a (001)-oriented B11 TiCu surface (5.8 Å thick film) was studied in DFT-PBEsol, where its surface energy equals 2.9 J/m2.
Within DFT-PBE, a (001)-oriented orthorhombic Ce1 Fe1 Ni1 Si1 surface in #63 (4.0 Å thick film) is found to have a surface energy of 1.5 J/m2.
a (110)-oriented orthorhombic Mo1 W2 surface in #67 (3.8 Å thick film) was studied in PET-MAD-S 1.6 (machine-learned potential), where its surface energy equals 3.5 J/m2.
The (010) surface of SrCaNi4As4 in C2/m (6.1 Å film) was studied in MACE-MPA-0 (machine-learned potential), where its surface energy equals 0.9 J/m2.